Simulation summary

Formula & System & Functional & Remark & Bader charge of the molecule [e] & Share of the free molecule's spin that stays on it & Bond length in the molecule [Å] & Largest displacement of an atom of the glass [Å] & Strain energy of the glass [eV] \\
\hline
Na$_2$Si$_2$O$_5$ glass & one triplet O2 molecule, at one cell's bottleneck, in a ring of 4 Na, 2 Si and 6 O atoms, centred 1.42 Å from the nearest atom of the undisturbed glass, closest contact O to O 2.56 Å, at the transition state & r2SCAN+rVV10 & a learned potential made the glass; bonds of the glass change; the search can miss sites where the gas takes an electron or reacts & -0.07 & 0.97 & 1.224 & 1.77 & 0.81 \\